Computed values

## RbFeGaAs2 in #119
r²SCAN results
net magnetization: 0.00 μ_B/atom

## Cs2Cd6Te7 in #147
r2SCAN+rVV10 results
net magnetization: 0.00 μ_B/atom

## ZnPN in #9
HSEsol results
net magnetization: 0.00 μ_B/atom

## Cs2KMnO4 in #11
r2SCAN+U results
remark: the magnetic order is undecided
net magnetization: 0.00 μ_B/atom

## CsSbSe2 in #15
optB86b-vdW results
net magnetization: 0.00 μ_B/atom

## Cs2NiF6 in #225
GGA-PBE results
net magnetization: 0.00 μ_B/atom

## LiMg2Rh in Fm-3m
r²SCAN results
net magnetization: 0.00 μ_B/atom

## Rb2AgVS4 in #70
GGA-PBE results
net magnetization: 0.00 μ_B/atom

## Gd4O4Se3 in Amm2
GGA-PBE results
net magnetization: 0.00 μ_B/atom

## half-Heusler HfPdSn in #216
r²SCAN results
net magnetization: 0.00 μ_B/atom

## AgPdMoCl6 in #12
r2SCAN+U+rVV10 results
net magnetization: 0.00 μ_B/atom

## RbHg3 in P63/mmc
r²SCAN results
net magnetization: 0.00 μ_B/atom

## OsTa5Se3 in #59
r2SCAN+rVV10 results
net magnetization: 0.00 μ_B/atom

## Rb2SbCl6 in #225
r2SCAN+rVV10 results
net magnetization: 0.00 μ_B/atom

## NaMnTiF6 in #149
GGA-PBEsol results
remark: the magnetic order is undecided
net magnetization: 0.00 μ_B/atom

## CsKNiAs2 in Pmma
r²SCAN results
net magnetization: 0.00 μ_B/atom